Simulation summary

compound  symmetry  case  method  initial biaxial modulus [GPa]
cubic InAs  No. 216  in biaxial tension in (111), equal strains in the plane, free along its normal  DFT-r2SCAN  122